Calculated properties

Within LDA, CsPbSnI$_5$ (space group Fmmm, orthorhombic) is found to have a shear modulus (Hill average) of 11.80 GPa, a Young's modulus (Hill average) of 29.62 GPa, a Poisson's ratio (Hill average) of 0.256, a longitudinal speed of sound in a polycrystal of 2.420 km/s and a transverse speed of sound in a polycrystal of 1.387 km/s.
Within PBE, NbVO$_5$ (space group Pmn2$_1$, orthorhombic) (uniaxial [010] strain of -3%) is found to have an energy relative to the unstrained cell of 4.091 meV/atom and a uniaxial stress, positive in tension of -3.275 GPa.